Computed values

Compound, System, Functional, Remark, ¹¹⁵In quadrupolar coupling constant C_Q [MHz]
low-density a-InGaZnO4 (ρ = 5.24 g/cm³), "In atom (bonded to 5 O; 2.64 Å from the defect) at interstitial H (charge -1; as a hydroxyl; nearest metals In at 2.6 Å, In at 2.6 Å, Ga at 2.7 Å, Ga at 2.8 Å and In at 2.8 Å)", HSE06 on r²SCAN geometries, "such values missed their lab check, which had only other elements; a learned potential made the glass; metals trap two of the electrons, and in HSE06 such forms are almost never as stable as charge +1", 259